First-principles data

compound  space group  functional  result
Mg₃Cu₄Al₂  C2/m  DFT-r2SCAN  colour CIELAB (L*) 86; colour CIELAB (a*) 6; colour CIELAB (b*) 11; colour CIELAB (C*) 13
Zr₆Pd₇Ga₁₆  Fm3̄m  DFT-r2SCAN  interband ε2 (3 eV) 16; interband ε2 (5 eV) 11
La₂Rh₄GaAs₃  P4̄m2  DFT-r2SCAN  mean Bader basin volume (La) 20.7 Å³; mean Bader basin volume (Rh) 18.9 Å³; mean Bader basin volume (Ga) 14.1 Å³; mean Bader basin volume (As) 18.1 Å³
Cu2CdSn3S8  R-3m  DFT-r2SCAN  r2SCAN gap without the coupling 0.86 eV